Calculated properties

formula  symmetry  system  functional  remark  initial-state contribution to the Sr 3d XPS binding-energy shift from the pristine crystal, averaged over 8 atoms 3.4 Å from the defect centre [eV]  initial-state ΔBE(Ti 2p) vs. defect-free crystal (single atom at r = 3.9 Å from defect center) [eV]
tetragonal SrTiO3  I4/mcm  Pd on Ti's site, charge 0  r2SCAN  such values missed their lab check, which had only other elements  0.04  0.03